First-principles data

r2SCAN run on KSm(SO4)2·H2O(100) slab (P21/c, No. 14), O (out of OH) termination above O (out of SO), S (out of SO), O, H (out of OH) and O (remark: 4f levels left out) finished: filled surface states above valence top = 0.78 eV, empty surface states below conduction bottom = 0.21 eV, tensile surface stress averaged over directions = 0.0 N/m
r2SCAN+rVV10 run on SbTeSe(100) slab (C2/m, No. 12), Te termination above Se finished: surface energy = 0.35 J/m2
r2SCAN run on RbYO2(10-14) slab (R-3m, No. 166), O termination above RbY, from the bulk band edges finished: electron affinity = -0.16 eV
r2SCAN run on Cu[B(OH)4]Cl(102) slab (P4/n, No. 85), half a plane of H termination above O (out of OH), half a plane of Cu2O2H2Cl2, H (out of OH), BO, O, half a plane of H and 2 H finished: moment within spheres of topmost atoms (Cu) = 0.67 μB
r2SCAN with HSE06 band edges run on Ba2Ge (Pnma), As on Ge's site (remark: further charges may be stable) finished: transition level above valence band (+1/0) = 0.31 eV, transition level below conduction band (+1/0) = 0.00 eV
r2SCAN with HSE06 band edges run on Y3CuGeS7 (P63, No. 173), V(Y) center (remark: further charges may be stable) finished: zero phonon line (electron capture at charge -2) = 1.51 eV, relaxation energy (electron capture at charge -2) = 0.37 eV, mean phonon energy (electron capture at charge -2) = 24 meV, lower bound on the Huang Rhys factor (electron capture at charge -2) = 15.5, classical barrier to nonradiative capture (electron capture at charge -2) = 0.87 eV, emission peak if radiative (electron capture at charge -2) = 1.14 eV
r2SCAN+rVV10 run on Bi3TeSe6 (P21/m) finished: exfoliation energy = 40.2 meV/Å², exfoliation energy = 107 meV/atom, layer states at Fermi level = 0.13 per eV per atom, layer work function = 4.20 eV, layer thickness between outermost nuclei = 10.64 Å
r2SCAN+rVV10 with HSE06 band edges run on Te2SeO7 (Pmn21), Sb on Te's site, in equilibrium with the phases into which the crystal would decompose finished: formation energy with Fermi level at valence band top (charge +1) = -0.60 eV, formation energy with Fermi level at valence band top (charge -1) = 2.96 eV
r2SCAN run on ScMgAu2Zn2 (P-3m1), (10-10) surface, ending in AuZn over AuZn and, on the other side, ending in ScMg over AuZn finished: mean surface energy = 1.42 J/m², mean tensile surface stress averaged over directions = 0.3 N/m
r2SCAN run on BaxCa1−xF2 (x = 0.257) (Fm-3m, No. 225), random alloy finished: formation energy = -4.18 eV/atom
HSE06 run on low quartz (silicon dioxide), Cu(i)–B(Si) finished: binding energy (positive if they attract) (Fermi level at the valence band's top) = 0.72 eV, binding energy (positive if they attract) (Fermi level at mid-gap) = 1.56 eV, binding energy (positive if they attract) (between neutral defects) = 6.13 eV
r2SCAN with HSE06 band edges run on perovskite strontium hafnium sulfide, V(Hf) center finished: transition level above valence band (+4/+2) = 0.50 eV, transition level below conduction band (+4/+2) = 1.82 eV, transition level above valence band (+2/0) = 0.74 eV, transition level below conduction band (+2/0) = 1.58 eV, transition level above valence band (0/-4) = 1.27 eV, transition level below conduction band (0/-4) = 1.06 eV
HSE06 run on SrGe2B2O8(001) slab (Pnma, No. 62), Ge2O2 termination above O, from the bulk band edges finished: ionization energy = 8.73 eV
r2SCAN run on Mg2CdS3(100) slab (Fdd2, No. 43), Mg2CdS3 termination above Mg2CdS3 finished: outer atoms move out from slab middle (S) = 0.11 Å, outer atoms move out from slab middle (Mg) = -0.37 Å, outer atoms move out from slab middle (Cd) = -0.41 Å
r2SCAN+rVV10 with HSE06 band edges run on Ag2CdSiTeSe3 (Cm, No. 8), V(Ag) center finished: transition level above valence band (0/-1) = 0.10 eV, transition level below conduction band (0/-1) = 1.11 eV
r2SCAN+rVV10 run on Ba2LaInTe5(010) slab (Cmc21, No. 36), Te termination above Te, from the bulk band edges finished: electron affinity = 4.80 eV
HSE06 run on SrMgZnF6 (P-31c, No. 163), V(Sr) center (remark: further charges may be stable) finished: transition level above valence band (-1/-2) = 1.07 eV, transition level below conduction band (-1/-2) = 6.79 eV
HSE06 run on SrGeTeO6(11-20) slab (P312, No. 149), 2 O termination above O, from the bulk band edges finished: electron affinity = 3.73 eV
r2SCAN+rVV10 run on EuRe2O8 (P-3m1) finished: exfoliation energy = 26.5 meV/Å², exfoliation energy = 87 meV/atom, layer ionisation energy = 4.86 eV
r2SCAN run on Y2Ru4IrB4(010) slab (Fmmm, No. 69), half a plane of Y2Ir termination above 2 B finished: work function = 3.35 eV
r2SCAN with HSE06 band edges run on Cu2CdGeSe2S2 (C2, No. 5), Co(Cu) center (remark: further charges may be stable) finished: zero phonon line (hole capture at charge 0) = 0.90 eV, relaxation energy (hole capture at charge 0) = 0.16 eV, mean phonon energy (hole capture at charge 0) = 20 meV, lower bound on the Huang Rhys factor (hole capture at charge 0) = 8.2, classical barrier to nonradiative capture (hole capture at charge 0) = 0.85 eV, emission peak if radiative (hole capture at charge 0) = 0.74 eV
r2SCAN+rVV10 with HSE06 band edges run on indium(III) phosphide, As(i) center (remark: further charges may be stable) finished: unpaired electrons (charge +3) = 0.00, unpaired electrons (charge +1) = 0.00, unpaired electrons (charge 0) = 1, unpaired electrons (charge -1) = 0.00
r2SCAN with HSE06 band edges run on Mg2SiSe4 (Pnma), Se on Si's site, in the growth that favours it most finished: formation energy with Fermi level in mid gap = 1.78 eV
r2SCAN run on beta-gallia, Ti(Ga)–N(O) finished: lowest energy found relative to the nearest pair (charge 0, 3.41 Å apart) = 0.59 eV, lowest energy found relative to the nearest pair (charge 0, 3.48 Å apart) = 0.72 eV, lowest energy found relative to the nearest pair (charge 0, 3.61 Å apart) = 0.59 eV, lowest energy found relative to the nearest pair (charge 0, 4.5 Å apart) = 0.71 eV